DFT results

- ScAsSe (001) surface (No. 62), 4.5 Å thick film: HISS (remark: doubtful: it includes the strain energy of another functional's geometry) surface energy 0.3 J/m²
- MgZnGa (C2/m), (001) surface, 14.8 Å film: GGA-PBEsol surface energy 0.8 J/m²
- CdAg2GeSeTe3 (010) surface (No. 8), 13.3 Å thick film: HSE06 surface energy 0.3 J/m²
- Ni3Au2In2 (R-3m), (0001) surface, 20.0 Å film: MACE-MPA-0 (machine-learned potential) surface energy 1.0 J/m²
- HfLa2CaO6 (010) surface (No. 14), 11.9 Å thick film: GGA-PBEsol surface energy 1.0 J/m²
- Al4PAsSb2 (11-20) surface (No. 156), 4.1 Å thick film: r2SCAN+SOC (remark: doubtful: it includes the strain energy of another functional's geometry) surface energy 0.5 J/m²
- Ba2HgSbBi (100) surface (No. 36), 9.8 Å thick film: WC (remark: doubtful: it includes the strain energy of another functional's geometry) surface energy 0.6 J/m²
- BaIrGaO6 (P312), (11-20) surface, 10.4 Å film: MACE-MPA-0 (machine-learned potential) surface energy 0.6 J/m²